Simulation summary

crystal	symmetry	method	⟨q_Bader⟩(Si) [e]	⟨q_Bader⟩(As) [e]	⟨q_Bader⟩(Po) [e]
rhombohedral SiAsPo3	No. 148	r²SCAN+rVV10	0.31	0.06	-0.12